Computed values

| Crystal | Case | Functional | Remark | Principal ¹⁷⁷Hf hyperfine value (smallest in size) [MHz] | Principal ¹⁷⁷Hf hyperfine value (middle in size) [MHz] | Principal ¹⁷⁷Hf hyperfine value (largest in size) [MHz] |
|---|---|---|---|---|---|---|
| m-hafnium dioxide | Y(Hf)–Li(i) complex, charge -1, spin 1/2, about C1 symmetry, nucleus: Hf with 7 O at 2.06 to 2.27 Å and 1 Li at 2.44 Å, with the most spin | HSE06 | hardly checked against measurements for such a metal; this charge is never the stable one; the orbital term is left out, and may be large; the isotropic part lacks core polarization | -6.80 | 12.7 | -14.8 |